First-principles data

Formula; Symmetry; Functional; Result
(001)-oriented Ag2S3Si surface; P2_1/c; r2SCAN+rVV10; "χ (semilocal DFT) 3.84 eV; ionization potential (semilocal DFT) 5.67 eV"
(0001)-oriented Ba6Lu2O18W3 surface; R-3m; DFT-r2SCAN; specific surface energy 0.54 J/m2